Pt8Ga2Si in C2/m by r2SCAN => resistivity times mean free path along worst axis 34.4 ×10⁻¹⁶ Ω m²
Ca2Cu4InGa3 in P-4m2 by r2SCAN => colour CIELAB (L*) 88, colour CIELAB (a*) -3, colour CIELAB (b*) 6, colour CIELAB (C*) 6
La4SbP2O in Cmcm by r²SCAN+rVV10 => absorption of a small sphere in water (400 to 700 nm) 9.3 μm²/μm³, absorption of a small sphere in water (700 to 1350 nm) 5.3 μm²/μm³
Sc2Pd12Ge7 in P-6 by r2SCAN => nearest neighbours (Pd–Ge) 2.42 Å, nearest neighbours (Sc–Ge) 3.03 Å